Simulation summary

[WC] Hf2WSb (P4/mmm) (remark: doubtful: it includes the strain energy of another functional's geometry): enthalpy of formation = -0.19 eV per atom
[PET-OMAD-S (machine-learned potential)] CsLiTeBrCl5 (P1): enthalpy of formation = -1.23 eV per atom
[LDA] RhPt3Zn4 (P4/mmm): enthalpy of formation = -0.53 eV per atom
[PBEsol] AlGaAsSb (Cc): enthalpy of formation = -0.23 eV per atom